At the r2SCAN+rVV10 level, adsorbed O2 on clean anatase-TiO2(001) (0.78 intact molecules per nm²) (remark: the real surface's reconstruction is left out; the surface is metastable, as it has a lower form) shows a shortest bond from adsorbate O to surface Ti of 2.88 Å and a largest change in O-O bond length on adsorption of 0.000 Å.